Formula; Symmetry; Functional; Volume [Å³ per atom]
rhombohedral Sn2Te5 (tin telluride); R-3m, #166; DFT-r2SCAN; 33.6